Computed values

Within DD-PBE0 on HSE06 geometries, a Ge_Ga-Be_Ga pair in β-gallium oxide (charge +1, spin 1/2, on the Ga site with 4 O at a mean 1.84 Å and the Ga site with 4 O at a mean 1.84 Å, about C1 symmetry, nucleus: Ga with 6 O at 1.91 to 2.09 Å, 2.09 Å from the atom with the most spin) is found to have a ⁶⁹Ga quadrupole coupling constant of -19.5 MHz and a spin-up minus spin-down electron count in the atom's Voronoi cell of -0.007 electrons.
Within r²SCAN+rVV10, the etch step (*N)2(*NH)SnF + HCl(g) → (*N)2SnClF···*NH2 (HCl adding across the Sn-N back bond (to *NH); Sn in place of the reacting Si atom) on β-Si3N4(0001) surface with 6.0 NH2 groups and 6.0 NH groups per nm² (1.50 nm² cell) (remark: charges from the smooth valence density) is found to have a total Bader charge of the atoms that came from the gas (after the step, with any gaseous product gone) of -0.14 e.
Al(CH3)3(a) → Al(CH3)2(a) + CH3(a) on aluminum-precovered molybdenum (321) at 5.4 Al nm⁻² (1.11 nm² cell) was studied in RPBE//rev-vdW-DF2 (remark: the barrier may be too low, as DFT didn't follow the whole path), where its ETS − E(gas-phase reactant) equals -0.32 eV.
Within GGA-PBEsol, the band of the scissor of CH2 bonded to two C (one mode per cell) at the reacting site after the step O-H* + Ru(EtCp)(dmpd) → O-Ru(EtCp)* + Hdmpd (dmpd = 2,4-dimethylpentadienyl) on hydroxylated monoclinic HfO2(-111), with 2.3 terminal OH and 2.3 bridging OH per nm² (1.3 nm² cell) (remark: not checked against measurements; the product may have lower forms) is found to have an infrared intensity per cell for polarization perpendicular to the surface of 1.1 km/mol.
A Zn atom (neighbours O at 1.88, 1.93 and 1.99 Å; nearest metal Zn at 2.73 Å; 3.28 Å from the defect) at an O vacancy (charge +2; the missing O was bonded to 2 Ga and 1 Zn; nearest metals Ga at 1.8 Å, Zn at 1.9 Å, Ga at 2.7 Å, In at 3.1 Å and Zn at 3.1 Å) in a-InGaZnO (In:Ga:Zn = 1:3:6) was studied in HSE06 ΔSCF on r²SCAN geometries (remark: not checked against measurements; a learned potential made the glass; without the cell's charged background, about 0.2 eV higher per unit of positive charge), where its Zn 2p binding energy relative to the average for zinc in the defect-free film equals 1.03 eV.
Within TASK on r²SCAN geometries, beryllium-doped 4H-SiC (P6_3mc) containing 3.0×10²¹ cm⁻³ of substitutional Be_C (6.25% of that sublattice) (periodic array of neutral dopants, site beside 4 Si (quasi-cubic), at the undoped r2SCAN lattice, site symmetry 3m, no spin-orbit coupling) (remark: not checked against measurements; another form is close in energy, and other methods may prefer it; the valence band edge is ill-defined) is found to have a calculated first moment of the lowest majority-spin in-gap impurity band above the VBM of 0.11 eV, a calculated bottom of the lowest majority-spin dopant-induced band in the gap, with respect to the VBM of -0.69 eV, a calculated maximum energy of the lowest majority-spin defect band in the gap above the valence band edge of 0.95 eV, a filling of the lowest majority-spin dopant-induced band inside the gap of 100 %, a share on Be of the lowest majority-spin impurity band in the gap of 24 % and a fraction on the neighbours of Be of the lowest majority-spin impurity band in the gap of 32 %.
The F_i defect in rhombohedral Bi3SbTe6 (R-3m) (an ordered alloy, with the pure elements as reservoirs) was studied in HSE (remark: a lower state may be missing; not checked against measurements), where its E_form (EF at midgap) equals -2.07 eV, its most stable charge state with the Fermi level at midgap equals -1 e, its formation energy at the VBM for charge state +1 equals -2.01 eV and its formation energy at the VBM for charge state -1 equals -1.71 eV.
The reaction Hf-O + HBr → Hf-Br + H-O of one molecule with one Hf-O bond in amorphous phase of Hf2Si2O5N2 (at one 1.97 Å bond picked as typical, with the attacked Hf bonded to 4 O and 2 N, and the leaving O to 2 Hf at an angle of 132° to the bond, in the product) was studied in r²SCAN+rVV10 (remark: a learned potential made the glass; other bonds change too; the molecule falls apart with no barrier; the attacked bond doesn't fully break), where its Hf–O distance for the scissile bond (attacked to departing atom) equals 2.18 Å, its separation between the Hf under attack and the incoming molecule's Br equals 2.86 Å, its distance d(Br–H) between the molecule's Br and the H being transferred equals 3.16 Å and its internuclear distance r from the migrating H to the leaving-group O equals 1.00 Å.
An O atom (bonded to 1 In, 1 Ga and 1 Zn at 1.84 to 2.05 Å) in a-InGaZnO (In:Ga:Zn = 3:2:1) (defect-free, quenched sample 6) was studied in r²SCAN with semicore states (remark: such values missed their lab check; a learned potential made the glass), where its C_Q(¹⁷O) equals 5.33 MHz.
A Ti_Mg-Ga_Mg pair in MgO (magnesium oxide) (charge 0, spin 1/2, about C2v symmetry, nucleus: Mg with 6 O at 2.01 to 2.12 Å, 5.0 Å from the atom with the most spin, mean of 2 alike) was studied in PBEsol on HSE06 geometries (remark: this charge is never the stable one; the isotropic part lacks core polarization), where its ²⁵Mg isotropic hyperfine coupling constant equals 0.62 MHz and its anisotropic ²⁵Mg hyperfine coupling constant b (A∥ = a + 2b) equals -0.04 MHz.
An O atom (bonded to 3 In and 1 Ga; to 2 In and 1 Ga without the defect; 2.68 Å from the defect) at interstitial H (charge -1; as H on metal; nearest metals Ga at 1.5 Å, In at 2.3 Å, Ga at 3.2 Å, In at 3.3 Å and Ga at 3.3 Å) in amorphous In-Ga oxide (In:Ga = 1:1) was studied in LAK on r²SCAN geometries (remark: such values missed their lab check; a learned potential made the glass; usually not the lowest form at this charge), where its C_Q(¹⁷O) equals -2.59 MHz.
The band of the symmetric Ru-C stretch of CH3 bonded to three Ru (one mode per cell) at the reacting site after the step AlMe2(OiPr) → AlMe(OiPr)* + Me* on bare Ru(0001) (1.0 nm² cell) was studied in rev-vdW-DF2 (remark: not checked against measurements; the product may have lower forms), where its infrared intensity per cell for polarization perpendicular to the surface equals 0.0 km/mol.
the gas-phase oxidative addition Ir(EtCp)(CO) + SiH2Cl2 → IrH(SiHCl2)(EtCp)(CO) was studied in r²SCAN-D4//ωB97X-D3(BJ) (remark: the same calculation in ωB97M-V missed its lab check on transition metals' reaction enthalpies; strong spin-orbit coupling is left out), where its ΔH_rxn at 298 K equals -316.3 kJ mol⁻¹.
Ga/V co-doped tetragonal ZrO2 (P42/nmc) with 3.12% Ga and 3.12% V on the cation sites (stress-free, one quasi-random Zr30GaVO64 cell) was studied in HSE (remark: not checked against measurements), where its smallest of the three pseudocubic lattice parameters equals 5.067 Å, its bpc (apc ≤ bpc ≤ cpc) equals 5.072 Å and its pseudocubic long-axis length equals 5.206 Å.
Within optB88-vdW//rev-vdW-DF2, the reaction 3 HfBr4(g) + 9/2 (CH3)2NNH2(g) → Hf3N4(s) + 9/2 CH3NCH2(g) + 12 HBr(g) + 1/2 NH3(g) (remark: this method missed its lab check, putting depositions too far uphill) is found to have a reaction energy (electronic) of 6.78 eV, a reaction free energy at 200 °C with each gas at 1 bar of -1.05 eV, a reaction free energy at 300 °C with each gas at 1 bar of -2.31 eV and a reaction free energy at 400 °C with each gas at 1 bar of -3.57 eV.
Within RPBE on rescaled r²SCAN geometries, Cl trapped at a vacancy of Si in TiSi2 (Cmcm) (the lowest of the inequivalent Si sites) (remark: not checked against measurements; includes the vacancy's move to another kind of site) is found to have a log10 of the vacancy-to-host-atom ratio at which half of the chlorine is trapped at 100 °C of -57.0, a log10 of the vacancy-to-host-atom ratio at which half of the chlorine is trapped at 400 °C of -32.1 and a log10 of the vacancy-to-host-atom ratio at which half of the chlorine is trapped at 800 °C of -20.5.